Calculated properties

Q: What does r2SCAN+rVV10 give for the clean TiN(100) surface with an adsorbed Nb_5 cluster (lowest heaped or upright form)?
A: The shortest Nb-Nb internuclear distance in the cluster is 2.59 Å, the shortest distance to a surface N atom is 2.04 Å, the net atomic charge summed over the cluster, Bader method is 0.86 e, the sum of the Hirshfeld spin moments of the cluster atoms is 1.8 μB and the adhesion energy of the cluster to the support, without cluster relaxation energy (positive = attractive) is 10.19 eV.

Q: What does r2SCAN+rVV10 give for Nb 6-mer on monolayer hexagonal BN (lowest flat-lying form)?
A: The shortest Nb-Nb internuclear distance in the cluster is 2.27 Å, the shortest distance to a surface N atom is 2.21 Å, the net atomic charge summed over the cluster, Bader method is 1.66 e, the sum of the Hirshfeld spin moments of the cluster atoms is 1.9 μB and the adhesion energy of the cluster to the support, without cluster relaxation energy (positive = attractive) is 4.80 eV.

Q: What does r2SCAN+rVV10 give for Nb2 cluster adsorbed on Si(111) with 1 ML H (H to top Si atom ratio of 1:1) (lowest form found, including any reaction with the surface) (remark: it reacts with the surface, and a lower structure may well be missing)?
A: The shortest Nb-Nb internuclear distance in the cluster is 2.52 Å, the shortest distance to a surface H atom is 1.87 Å, the sum of the Hirshfeld spin moments of the cluster atoms is 0.1 μB and the adhesion energy of the cluster to the support, without cluster relaxation energy (positive = attractive) is 6.14 eV.

Q: What does r2SCAN+rVV10 give for Nb_4 cluster on monolayer WSe2 (lowest flat-lying form)?
A: The shortest Nb-Nb internuclear distance in the cluster is 2.35 Å, the shortest distance to a surface Se atom is 2.68 Å, the net atomic charge summed over the cluster, Bader method is 0.86 e, the sum of the Hirshfeld spin moments of the cluster atoms is 1.7 μB and the adhesion energy of the cluster to the support, without cluster relaxation energy (positive = attractive) is 2.98 eV.

Task: estimate the r2SCAN+rVV10 result for cluster of 6 Nb atoms on Cu(111) (lowest flat-lying form).
Answer: shortest Nb-Nb internuclear distance in the cluster 2.35 Å, shortest distance to a surface Cu atom 2.57 Å, net atomic charge summed over the cluster, Bader method 1.94 e, sum of the Hirshfeld spin moments of the cluster atoms 0.0 μB and adhesion energy of the cluster to the support, without cluster relaxation energy (positive = attractive) 13.57 eV

Q: What does r2SCAN+rVV10 give for cluster of 6 Nb atoms on Ru(0001) (lowest heaped or upright form)?
A: The shortest Nb-Nb internuclear distance in the cluster is 2.60 Å, the shortest distance to a surface Ru atom is 2.35 Å, the net atomic charge summed over the cluster, Bader method is 3.06 e, the sum of the Hirshfeld spin moments of the cluster atoms is 0.0 μB and the adhesion energy of the cluster to the support, without cluster relaxation energy (positive = attractive) is 22.54 eV.